Simulation summary

- CrPt2Sn [Fm-3m]: DFT-r2SCAN (remark: not the ground state) density of states within about 0.2 eV of the Fermi level 0.544 states/eV per atom, mean Fermi velocity 6.286 10⁵ m/s, spin polarisation near the Fermi level 25.42 %, elastic constant C11 161.4 GPa, elastic constant C12 179.9 GPa, elastic constant C44 82.12 GPa
- Co7Ni2Cu [P3m1, #156], -3.6% uniaxial strain parallel to [0001]: MVS density of states within about 0.2 eV of the Fermi level 0.748 states/eV per atom, spin polarisation near the Fermi level -65.51 %, largest spin moment on one atom 1.857 μB
- CdSnS [P3m1, #156]: DFT-PBEsol density of states within about 0.2 eV of the Fermi level 0.329 states/eV per atom, mean Fermi velocity 7.872 10⁵ m/s
- Ni2PdIn2 [P3m1, #156], cell parameters taken from Ni2CuIn2: DFT-PBEsol density of states within about 0.2 eV of the Fermi level 0.545 states/eV per atom, shear modulus (Hill average) 45.47 GPa, Young's modulus (Hill average) 124.1 GPa, elastic constant C11 205.6 GPa, elastic constant C12 132.0 GPa, elastic constant C13 99.48 GPa
- Ir7Cd [Fm-3m, #225], cell parameters taken from Ir7Ga: vdW-DF-cx (remark: doubtful) density of states within about 0.2 eV of the Fermi level 0.760 states/eV per atom
- Ti2Ir2In [P4/mbm, #127]: WC density of states within about 0.2 eV of the Fermi level 0.685 states/eV per atom
- V2NbGa2 [P4/mbm], -2.4% uniaxial strain along [110]: DFT-r2SCAN density of states within about 0.2 eV of the Fermi level 0.469 states/eV per atom, energy relative to the unstrained cell 6.911 meV/atom, uniaxial stress, positive in tension -6.201 GPa
- Fe2Co3PtNi2 [Pmm2, #25]: DFT-HSE06 (remark: doubtful: it relaxed to a cell whose proportions differ from the given one's by over 8%) density of states within about 0.2 eV of the Fermi level 0.251 states/eV per atom, spin polarisation near the Fermi level -25.66 %, largest spin moment on one atom 3.409 μB